DFT-PBEsol gives α-GaHO₂(010) surface (7.4 Å slab) a film thickness t from the outermost nuclear positions of 6.389 Å and a shortest interatomic distance of 1.010 Å.
DFT (r2SCAN) gives a neutral Ge antisite on the Ti site (GeTi) in monoclinic ordered TiSi₀.₅Ge₀.₅ [P2/m, monoclinic] (+1.5% biaxial strain in the (001) plane of the ordered structure, 24-atom supercell, referenced to the pure elements) a formation energy of 2.0 eV.
DFT (LDA) predicts that the (110) surface of rock-salt PbTe [Fm-3m] (9.1 Å film) (remark: doubtful: it includes the strain energy of another functional's geometry) has a surface formation energy of 0.4 J m⁻².
MACE-MPA-0 (machine-learned potential) predicts that a neutral Al interstitial in Al2GaP3 [P3m1] (24-atom cell, from the pure elements) has a formation energy of 2.6 eV.
DFT (r2SCAN) gives a (110)-oriented film of Ni₃Pd (around 8 Å thick, {111} surface in the parent cubic setting, substitutional Pt on the outermost Pd sites) a density of states within about 0.2 eV of the Fermi energy of 1.015 states/eV per atom, a spin polarisation in the vicinity of the Fermi level of -69.19 % and a largest single-site spin moment (m_max) of 0.943 Bohr magnetons.
DFT-PBE predicts that a (111)-oriented film of titanium hydride (TiH₂) (thickness ≈ 10 Å, F substituted for the outermost H) has a density of states within about 0.2 eV of the Fermi energy of 0.700 states/eV per atom.
DFT-PBEsol predicts that a substitutional Cr impurity at the Mn site (CrMn) in cubic manganese sulfide (MnS) [Fm3̄m, cubic] (with 12.5% chromium) (remark: not the ground state) has a lattice parameter along the a axis of 4.941 Å, a ⟨d⟩ from the doped site to its 6 NNs of 2.439 Å and a ΔV/V (per-atom volumes) of -0.581 %.
DFT-PBE gives tetragonal HfN₂Sc [P4/mmm, tetragonal] a D_calc of 9.033 g cm⁻³, a mean nearest-neighbour distance of 2.256 Å, a mean Hf–neighbor distance (6 nearest neighbors) of 2.261 Å and a mean Sc–neighbor distance (6 nearest neighbors) of 2.261 Å.
DFT-PBEsol predicts that hexagonal Pb₃Sn(0001) surface [P6₃/mmc, hexagonal] (5.6 Å slab) has a mean nearest-neighbour distance of 3.182 Å, a film thickness t from the outermost nuclear positions of 2.630 Å and a shortest interatomic distance of 3.182 Å.
RPBE gives monoclinic S₂Se₃TeZn₆(100) surface [C2, monoclinic] (17.9 Å slab) (remark: doubtful: it includes the strain energy of another functional's geometry) a surface formation energy of 0.3 J m⁻².
DFT-PBEsol gives orthorhombic FeP₂Sc₃Y₃ [Amm2, orthorhombic] a density of states within about 0.4 eV of the Fermi energy of 1.006 states/eV per atom.
MACE-MPA-0 (machine-learned potential) gives orthorhombic GePdPtSi(100) surface [Pmn2₁, orthorhombic] (3.6 Å slab) a surface formation energy of 0.9 J m⁻².
DFT-PBE gives MnP-type palladium monosilicide(010) surface (6.9 Å slab) (remark: doubtful: it includes the strain energy of another functional's geometry) a surface formation energy of 1.5 J m⁻².
DFT-PBE gives the (100) surface of MgCd4S4Te [I-4m2] (6.4 Å film) an electron affinity χ of 4.0 eV.
DFT (LDA) predicts that a sheet of ScNbPTe2 [R3m] (3 layers) has a density of states within about 0.2 eV of the Fermi energy of 0.710 states/eV per atom.
DFT-PBE gives AlNbO4 [Cmc21] a CBM effective mass of 2.04 m0.
SevenNet-0 (machine-learned potential) predicts that the (0001) surface of Ti3AgS3 [P63/mmc] (6.7 Å film) has a surface formation energy of 0.6 J m⁻².
PET-OMAD-S (machine-learned potential) predicts that tetragonal ordered Hf₀.₇₅Zr₀.₂₅O₂ [I4̄2m, tetragonal] has a cell volume per atom of 11 A^3/atom.
PBE+D3 gives a two-dimensional (2D) nanosheet of rhombohedral bismuth selenide [R3̄m, rhombohedral] (2-layer slab) an IP of 5.7 eV.
PBE+D3(BJ) predicts that a two-dimensional (2D) nanosheet of trigonal ordered GaTe₀.₅Se₀.₅ [P3m1, trigonal] (4-layer slab) has an IP of 4.7 eV.
MACE-MPA-0 (machine-learned potential) predicts that cubic GePtY [F4̄3m, cubic] has a cell volume per atom of 22 A^3/atom.
DFT-PBEsol predicts that N substituting for C (site 1 of 2) in 4H-SiC [P63mc] (under -1.6% of biaxial strain in the (0001) plane, 1 in 16) has a lattice parameter along the a axis of 3.030 Å, a unit-cell edge length c of 10.08 Å, a ⟨d⟩ from the doped site to its 4 NNs of 1.900 Å and a ΔV/V (per-atom volumes) of -0.324 %.
PET-OMat-S (machine-learned potential) predicts that monoclinic ordered In₀.₄Ga₀.₆P₀.₄As₀.₆ [Cm, monoclinic] has a longitudinal wave speed cL in a polycrystal of 4.647 km s⁻¹, a polycrystalline transverse sound velocity of 2.675 km s⁻¹ and a θD from the mean sound velocity of 303.5 K.
PBEsol+U predicts that Sr4Hf2ZrTiO12 [P4/m] (remark: doubtful) has a harmonic average of the effective mass of holes over crystal directions of 2.050 m0.